First-principles data

Task: estimate the r2SCAN+rVV10 result for the band of the Si-O stretch of O bonded to Si and Zr (one mode per cell) at the reacting site after the step Zr-O-H* + Hf(NMe2)4 → Zr-O-Hf(NMe2)3* + HNMe2 (earlier: ZrCl4 binds at O-H and loses Cl as HCl, then H2O replaces the grafted group's Cl with OH, releasing HCl (three times)) on α-cristobalite SiO2(101) with 4.9 single silanols per nm² (1.6 nm² cell) (remark: the product may have lower forms).
Answer: mean length of the stretching bonds 1.609 Å, Cartesian force constant between the bond's two atoms (along the bond) 25.8 eV/Å² and share of the named motion in the band 47 %

Task: estimate the rev-vdW-DF2 result for the band of the O-H stretch of hydrogen-bonded OH bonded to two Al (one mode per cell) at the reacting site after the step O-H* + HfCl4 → O-HfCl3* + HCl on hydroxylated α-Al2O3(0001), with 15.3 bridging OH per nm² (1.4 nm² cell) (remark: the product may have lower forms).
Answer: mean length of the stretching bonds 0.976 Å

Task: estimate the DFT-PBEsol result for the band of the antisymmetric C-H stretch of CH3 bonded to three Ru (one mode per cell) at the reacting site after the step AlMe2(OiPr) → AlMe(OiPr)* + Me* on clean Ru(0001) (cell area 1.0 nm²) (remark: the product may have lower forms).
Answer: mean length of the stretching bonds 1.130 Å

Task: estimate the DFT-PBEsol result for the band of the symmetric N-C stretch of CH3 bonded to N (the lower in wavenumber of 2 such; one mode per cell) at the reacting site after the step Hf(NMe2)4 → Hf(NMe2)3* + NMe2* on bare Ge(100), with buckled dimers (p(2×2)) (1.3 nm² cell) (remark: another conformer than in r2SCAN+rVV10; the product may have lower forms).
Answer: mean length of the stretching bonds 1.465 Å

Task: estimate the r2SCAN+rVV10 result for the band of the N-H stretch of NH bonded to three Ta (12 modes per cell) on θ-TaN(0001), with a full layer of NH in the places of the next N (cell area 0.9 nm²) (remark: an idealized termination).
Answer: mean length of the stretching bonds 1.013 Å and Cartesian force constant between the bond's two atoms (along the bond) 42.0 eV/Å²

Q: What does r2SCAN+rVV10 give for the band of the antisymmetric Si-N stretch of NH bonded to two Si (2 modes per cell) at the reacting site before the step N-H* + HfBr4 → N-HfBr3* + HBr on β-Si3N4(0001) with 6.0 NH2 and 6.0 NH per nm² (1.5 nm² cell)?
A: The mean length of the stretching bonds is 1.709 Å and the Cartesian force constant between the bond's two atoms (along the bond) is 20.4 eV/Å².

Task: estimate the rev-vdW-DF2 result for the band of the symmetric C-H stretch of CH3 bonded to C (one mode per cell) at the reacting site after the step Ru(EtCp)2 → C14H17Ru* + H* (Ru(EtCp)2 dissociates at a C-H bond of an ethyl's CH3) on Ir(111) with a (2×2) O adlayer at quarter-monolayer coverage in fcc hollows (cell area 1.0 nm²) (remark: the product may have lower forms).
Answer: mean length of the stretching bonds 1.103 Å

Task: estimate the DFT-PBEsol result for the band of the O-H stretch of weakly hydrogen-bonded OH bonded to Ga and W (one mode per cell) at the reacting site after the step O-WF5* + H2O → O-WF4(OH)* + HF (earlier: WF6 binds at O-H and loses F as HF) on amorphous InGaZnO4 with a surface OH density of 6.9 nm⁻² (cell area 1.2 nm²) (remark: one small patch, and a learned potential made the glass; the product may have lower forms).
Answer: mean length of the stretching bonds 0.982 Å

Q: What does DFT-PBEsol give for the band of the antisymmetric Mo-F stretch of F bonded to Al and Mo (mixed with the motion of the slab's own bonds; 2 modes per cell) at the reacting site after the step MoF6 → MoF5* + F* on clean Al(111) (cell area 1.1 nm²) (remark: the product may have lower forms)?
A: The mean length of the stretching bonds is 2.136 Å.

Task: estimate the r2SCAN+rVV10 result for the band of the Hf-O stretch of OH bonded to Hf (mixed with the torsion of OH bonded to Hf; one mode per cell) at the reacting site before the step O-H* + AlMe3 → O-AlMe2* + CH4 on hydroxylated m-HfO2(-111) with 2.3 terminal and 2.3 bridging OH groups per nm² (cell area 1.3 nm²).
Answer: mean length of the stretching bonds 2.037 Å, Cartesian force constant between the bond's two atoms (along the bond) 12.6 eV/Å² and share of the named motion in the band 75 %

Task: estimate the rev-vdW-DF2 result for the band of the In-O stretch of O bonded to In and Mo (one mode per cell) at the reacting site after the step MoO2Cl2 → MoO2Cl* + Cl* on bare InP(110) (1.5 nm² cell) (remark: the product may have lower forms).
Answer: mean length of the stretching bonds 2.445 Å

Q: What does DFT-PBEsol give for the band of the antisymmetric Mo-O stretch of O bonded to C and three Mo (one mode per cell) at the reacting site before the step OMe* → H2C=O* + H* (earlier: OMe is adsorbed alone) on clean Mo(110) (cell area 1.1 nm²)?
A: The mean length of the stretching bonds is 2.204 Å.